{"formula": "bismuthinite (Bi2S3)", "case": "under uniaxial strain of -0.8% in the [001] direction", "xc": "HSE06+D3(BJ)", "computed band gap [eV]": 1.83, "experimental value": "unstrained Bi2S3 (Pnma): band gap = 1.3 eV (direct)"}
{"formula": "Cd2SnSiAs4", "sg": "I-4", "xc": "TASK", "computed smallest direct gap [eV]": 1.038}
{"formula": "WTiSi", "sg": "Pmmn", "xc": "SCAN", "density of states within about 0.2 eV of the Fermi level [states/eV per atom]": 0.484}
{"formula": "Sr2Pb2Ge2Sb3As", "sg": "Cm", "xc": "DFT (r2SCAN)", "hole mass (harmonic mean over directions) [m_e]": 0.399, "highest zone-centre vibration of the computed cell [cm⁻¹]": 174.7, "energy of mixing from Sr2Ge4Sb3As and Sr2Pb4Sb3As in the Cm structure [meV/atom]": 27.93}
{"formula": "Ba2CuO3", "sg": "Immm", "case": "+1.5% (001) biaxial strain, out-of-plane dimension fixed", "xc": "DFT (PBEsol)", "remark": "without LO-TO splitting", "top optical phonon [cm⁻¹]": 470}
{"formula": "ZrTaRu2", "sg": "Fm-3m", "xc": "HISS", "volume [Å³ per atom]": 16.2}
{"formula": "CdCN2", "sg": "R-3m", "case": "under uniaxial strain of +1.5% in the [11-20] direction", "xc": "r2SCAN+rVV10", "energy relative to the unstrained cell [meV/atom]": 0.753, "uniaxial stress, positive in tension [GPa]": 1.229}
{"formula": "LiNbSe3", "sg": "R3c", "xc": "DFT (r2SCAN)", "energy of formation [eV per atom]": -0.92}